Computed values

the reaction H2O* → OH* + H* on Al/Ir-terminated IrAl(110) was studied in harmonic transition-state theory on RPBE//rev-vdW-DF2, where its log10 of the forward rate coefficient in s⁻¹ at 200 °C equals 7.9, its log10 of the forward rate coefficient in s⁻¹ at 300 °C equals 8.7, its log10 of the forward rate coefficient in s⁻¹ at 400 °C equals 9.2, its log10 k_b (s⁻¹ per site, unit coverages) at 300 °C equals 5.1 and its base-10 logarithm of the reactive sticking coefficient at 300 °C equals -4.9.

Within r2SCAN+rVV10 on rescaled rev-vdW-DF2 geometries, Si-terminated IrSi(011) with one Si atom in the surface plane replaced by C (shortest axis b, longest axis c) (remark: the same calculation in rev-vdW-DF2 missed its lab check on pure metals) is found to have a substitutional incorporation energy (C supplied by gaseous CH4 minus 2 H2, displaced Si going to crystalline Si) of 4.37 eV and an impurity segregation energy, E(this site) − E(same site type 4.5 Å deep) of -1.06 eV.

Cl on P's site in zinc-blende BP (F-43m) (charge +2) was studied in DFT-r2SCAN, where its Cl-B bond length (4 nearest B atoms) equals 2.20 Å and its harmonic chlorine–boron stretch constant for the 4 closest boron atoms equals -2.2 eV/Å².

Within transition-state theory on r2SCAN+rVV10, one CO2 molecule in amorphous SiO2 of low density (remark: not checked against measurements; the glass is a bond-switching model; may hold only below about 10^4 Pa; uncertain by an order of magnitude or more; a real film may be far more permeable; in some cells what the saddle joins is unconfirmed, or a lower path may be missing, or the top is approximate, as no saddle converged, or one of the path's saddles is unconfirmed, so the barrier may be too low) is found to have a 5-cell median of log₁₀ permeability at 25 °C in the dilute limit, with permeability in mol·m/(m²·s·Pa) of -11.0.

Within r2SCAN ΔSCF on HSE06 geometries, an O atom (bonded to 2 Si at 1.61 to 1.63 Å with an angle of 137°; 0.3 Å into the Si from the interface) in a stack of SiO2 film on the Si(001) substrate (remark: atoms' shifts narrowly missed their lab check; one small model of the interface; includes this model's interface dipole) is found to have an O 1s binding energy shift relative to the average inside the amorphous SiO2 of -1.00 eV.

Within LAK + Landauer transport, two MnP-type NiSi(010) electrodes joined by 12.3 C atoms per nm² (stack order bottom → top, close-packed rows ∥) (remark: the same calculation in r2SCAN missed its lab check on sharp joins of pure metals; an idealized interface; a lower structure may exist) is found to have a RA of 2.24 fΩ m², a R̄ of 55.4 % and a Landauer conductance divided by cross-sectional area of 0.2473 ×10¹⁵ S/m².

the second intermediate (INT2) in Si-N bond cleavage by NH2O⁻(aq) in silicon nitride represented by the cluster Si(NHSiH3)2(OH)-NHSiH3 (3 further explicit waters, etchant at 1 mol/L, associative path; at this point: adduct) was studied in B3LYP-D4/C-PCM, where its silicon–nitrogen separation along the bond to the leaving group equals 1.990 Å.

Within CCSD(T)//ωB97X-D3(BJ), gaseous C2Cl4 (name: tetrachloroethylene) (remark: not checked against measurements) is found to have a VDE of the anion of 2.71 eV.

Within LAK on r2SCAN geometries, an O atom (bonded to 2 In, 1 Ga and 1 Zn; 3.96 Å from the defect) at interstitial H (charge -1; as H on metal; nearest metals Zn at 1.6 Å, In at 1.9 Å, Ga at 2.8 Å, In at 2.9 Å and In at 2.9 Å) in a-In–Ga–Zn–O with cation ratio In:Ga:Zn = 1:2:1 (remark: such values missed their lab check; a learned potential made the glass; usually not the lowest form at this charge) is found to have a ¹⁷O NMR quadrupolar coupling parameter C_Q of 2.63 MHz.

S at the Σ9 (221)[1-10] symmetric tilt grain boundary in fcc Ir (substituting on the most open Ir site, one solute atom per 0.89 nm²) was studied in DFT-r2SCAN (remark: this method missed its lab check; the solute relaxes over 1 Å off that site), where its energy change on moving the solute from a substitutional site in bulk Ir to the segregation site equals -1.55 eV.

LiNbO3 (R3c, rhombohedral) (LiNbO3-type structure, in hydrostatic tension) was studied in RPBE (remark: not checked against measurements; in r2SCAN an instability sets in before the peak), where its ideal strength under isotropic triaxial tension (first maximum of the Cauchy stress) equals 5.62 GPa and its mean linear engineering strain at peak stress equals 4.7 %.

Within LAK on r2SCAN geometries, a Zn atom (neighbours O at 1.91, 1.95 and 2.10 Å; H at 1.61 Å; nearest metal Ga at 2.99 Å; 1.61 Å from the defect) at interstitial H (charge -1; as H on metal; nearest metals Zn at 1.6 Å, In at 2.1 Å, Ga at 2.4 Å, Ga at 3.1 Å and Ga at 3.2 Å) in a-In–Ga–Zn–O with cation ratio In:Ga:Zn = 1:3:2 (remark: such values missed their lab check; a learned potential made the glass; usually not the lowest form at this charge; includes a lasting rearrangement of the glass) is found to have a ⁶⁷Zn C_Q of -23.3 MHz and a η (EFG) of 0.65.

Within DFT-r2SCAN, an In atom (bonded to 5 O; 3.34 Å from the defect) at an O vacancy holding one H (charge -1; as H on metal; the missing O was bonded to 1 Ga and 2 Zn; nearest metals Zn at 1.6 Å, Zn at 1.9 Å, Ga at 2.0 Å, Zn at 2.9 Å and Ga at 3.3 Å) in a-In–Ga–Zn–O with cation ratio In:Ga:Zn = 1:1:2 (remark: not checked against measurements; a learned potential made the glass; it may ionize in a larger cell; metals trap two of the electrons, and in HSE06 such forms are almost never as stable as charge +1; without the cell's charged background, about 0.2 eV higher per unit of positive charge; with the core hole its sign may differ) is found to have an initial-state contribution to the In 1s binding energy shift from the average over In atoms in the defect-free film of -0.14 eV and an In 1s binding energy shift in the initial-state approximation, relative to the same atom without the defect of -0.10 eV.

A N-for-O substitution complexed with a Ge-for-In substitution in c-In2O3 (charge +3, spin 1/2, on the In site with 6 O at a mean 2.19 Å, about C1 symmetry, nucleus: N with 1 O at 1.35 Å and 1 Ge at 1.87 Å, part of the defect and with the most spin) was studied in r2SCAN on HSE06 geometries, where its Voronoi atomic spin population ρ equals 0.693 electrons.

polar orthorhombic (Pca2_1) ZrO2, Y on 12.5% of cation sites, Ge on 6.25% of cation sites, compensating O vacancies on 3.12% of O sites (fully relaxed, single Zr26Y4Ge2O62 SQS) was studied in r2SCAN+rVV10 (remark: the polar phase is strongly distorted), where its cell volume per cation equals 34.37 Å^3 and its mean displacement of the anions along the polar axis from the cubic fluorite positions equals 0.225 Å.

A Ge atom (bonded to 1 H at 1.51 Å and 3 O at 1.74 to 1.76 Å; 5.1 Å into the amorphous GeO2 from the interface) in a stack of nitrided GeO2 on Ge(001) was studied in r2SCAN ΔSCF on HSE06 geometries (remark: atoms' shifts narrowly missed their lab check; one small model of the interface; includes this model's interface dipole), where its Ge 2p binding energy shift relative to the average inside the Ge layer equals 1.89 eV.

Within RPBE, an isolated In adatom on Ta(110) (unreacted adsorbed state) (remark: the same calculation in r2SCAN+rVV10 missed its lab check) is found to have an adatom binding energy E_b, free-atom reference (positive = bound) of 2.41 eV.

a w-Al0.67Sc0.33N(0001) capacitor (Pt(111) electrodes, shorted, V = 0) (8 cation planes thick, ordered alloy with zigzag chains of the rarer cation, at +2% biaxial strain, fcc Pt strained to fit the film, abrupt single-domain model) was studied in LDA on r2SCAN+rVV10 geometries (remark: the same calculation in HSE06 missed its lab check), where its Φ_n (P pointing away from the interface) equals 1.27 eV, its electron injection barrier at the electrode to which the polarization points equals 1.35 eV, its hole injection barrier at the electrode from which the polarization points away equals 0.99 eV and its E_F − E_V at the interface that the polarisation points towards equals 0.91 eV.

The reaction [C4H4N]* + HfCl4 → Cl* + [C4H4N]HfCl3 at a full inhibitor layer of pyrrole (bound by pyrrole + OH* → C4H4N* + H2O; 3.3 per nm²) on amorphous HfO2 with 6.7 OH/nm² (supercell area of 1.19 nm²) was studied in rev-vdW-DF2//r2SCAN+rVV10 (remark: not checked against measurements; from a constrained structure, not a true saddle; one patch of a glass that a learned potential made; the products lie above the transition state), where its apparent activation energy relative to the separated reactants equals -0.31 eV.

the reaction Mo((CH3)3CN)2(N(CH3)2)2* → Mo((CH3)3CN)(N(CH3)2)2* + (CH3)3CN* on Mo(110) precovered with 9.1 NH per nm² (A = 1.75 nm²) was studied in harmonic transition-state theory on rev-vdW-DF2 (remark: this method missed its lab check on clean surfaces' barriers; the layer rearranges into a higher form than its reference, and a lower one may exist; may be too fast, as any rise to the separated fragments isn't counted), where its log10 of the reactive uptake coefficient at 300 °C, excluding site blocking by the layer equals -17.0.

Within ωB97X-D3(BJ), gaseous ScH2(OH)⁺ (doublet, rearranged, cation of: dihydrido(hydroxo)scandium) is found to have a distance between the closest pair of scandium and hydrogen atoms of 2.173 Å and a Sc–O distance of 1.808 Å.

Within r2SCAN + T-matrix and Boltzmann transport, substitutional Nb in C (Fd-3m, cubic) (charge state -1, 2 unpaired electrons, free-carrier scattering neglected, defect concentration 1 × 10²⁰ cm⁻³, T = 300 K, RTA) (remark: this method missed its lab check on dopants that give free carriers; leaves out scattering by the defect's spin or reorientation) is found to have a phonon frequency at 50% thermal conductivity accumulation of 11 THz and a Λ_ph at 50% cumulative κ_ph of 160 nm.

Within r2SCAN+rVV10, the reaction Mo(CO)6 → Mo(CO)5* + CO* at a full inhibitor layer of 1-hexyne (bound by BuCCH → C6H9* + ½ H2; 5.4 per nm²) on bare W(110) surface (supercell area of 1.48 nm²) (remark: not checked against measurements; from a constrained structure, not a true saddle) is found to have an apparent activation energy relative to the separated reactants of 4.10 eV, an activation energy from the adsorbed state of 4.56 eV and a ΔE‡ shift of the TS level by the inhibitor (inhibited − uninhibited, best site on each) of 9.70 eV.

Within DFT-r2SCAN, an O atom (bonded to 1 In and 2 Ga; 3.13 Å from the defect) at an O vacancy holding two H (charge 0; as two H on metals; the missing O was bonded to 3 In and 1 Ga; nearest metals Ga at 1.9 Å, In at 2.3 Å, In at 2.4 Å, In at 2.8 Å and In at 3.6 Å) in InGaZnO4 in a low-density amorphous state at 5.53 g/cm³ (remark: such values missed their lab check; a learned potential made the glass; includes a lasting rearrangement of the glass) is found to have a ¹⁷O NMR quadrupolar coupling parameter C_Q of 4.21 MHz and a η (EFG) of 0.69.

WO(OH)_ads → WO2_ads + H_ads on silicon-terminated tetragonal WSi2(112) was studied in rev-vdW-DF2, where its breaking O-H bond distance at the TS equals 1.33 Å, its ν_imag of the transition state (magnitude, slab frozen) equals 1492 1/cm, its net QTAIM charge on the adsorbate in the transition state equals -0.83 e and its zero-point vibrational energy correction to the forward reaction barrier equals -0.14 eV.

Within DFT-PBEsol, wurtzite Al0.67Sc0.33N with B on 16.7% of the cation sites ((0001) film at +2% biaxial strain, one quasi-random Al24Sc16B8N48 cell) (remark: not checked against measurements) is found to have a unit-cell parameter a of 3.287 Å and a c-axis lattice constant of 4.714 Å.

The O atom (of those within 4 Å) whose 1s level changes most at an O vacancy holding one H (charge -1; with two electrons trapped on metals) in a-In–Ga–Zn–O with cation ratio In:Ga:Zn = 10:1:1 was studied in LAK ΔSCF on r2SCAN geometries (remark: not checked against measurements; a learned potential made the glass; without the cell's charged background, about 0.2 eV higher per unit of positive charge; most sites may ionize in a larger cell; some sites include a lasting rearrangement of the glass; most sites are probably less stable than at charge +1), where its ΔE_B(O 1s) relative to the O average in the defect-free film (mean of 9 sites) equals -0.23 eV, its E_b(O 1s, lowest of 9 sites) − E_b(O 1s, defect-free film mean) equals -0.80 eV and its ΔBE(O 1s) relative to the O mean in the defect-free film (max of 9 sites) equals 0.27 eV.

Antisite disorder in Ni2Al3 (P-3m1, trigonal) (long-range atomic order 0.00, ordered limit 1, random limit 0) was studied in DFT-PBEsol (remark: the lattice partly rebuilt itself on relaxing; a cell changed shape, which a film might not allow), where its g(E_F), electronic density of states per atom at the Fermi level equals 0.38 states/(eV atom) and its energy per atom relative to the perfect crystal equals 0.242 eV atom⁻¹.

Within r2SCAN+rVV10, the reaction B-O + H2O → B-OH + H-O of one molecule with one B-O bond in amorphous Si28B6P4O75 (BPSG, 3 B : 2 P : 14 Si) (prior to reaction, with the molecule alongside one representative 1.35 Å bond between the attacked B, bound to 3 O, and the leaving O, bridging 1 B and 1 Si at 142°) (remark: the glass is a bond-switching model) is found to have a B–O distance for the scissile bond (attacked to departing atom) of 1.35 Å, an internuclear distance r between the attacked boron and the oxygen of the attacking molecule of 3.72 Å, a distance between the O of the molecule and the transferred H of 0.98 Å and a leaving O–transferred H separation of 4.34 Å.

the gas-phase ion-pair formation e⁻ + SnH2I2 → SnHI2⁺ + H⁻ + e⁻ was studied in B2GP-PLYP-D3(BJ)//ωB97X-D3(BJ) (remark: not checked against measurements), where its reaction threshold energy from thermochemistry at 0 K equals 9.82 eV.

Within DFT-r2SCAN, an O vacancy near the interface of amorphous SiO2 on β-Ga2O3(010) (0.8 Å into the β-Ga2O3 from interface 1, total charge +1, reaction: H in the O vacancy → the vacancy + H on a nearby anion) (remark: one path at one site in one model; an end point may not be fully relaxed; not checked against measurements) is found to have an activation barrier in the forward direction of 1.74 eV.

Within HSE06-D3(BJ)//r2SCAN+rVV10, the reaction Y* + F* + Sn(acac)2(g) → Y(acac)* + SnF(acac)(g) at a top Y atom (originally bonded to 8 F) on (010) facet of YF3 (cell area 1.66 nm²) (remark: not checked against measurements) is found to have a reaction energy of ligand uptake of -0.39 eV.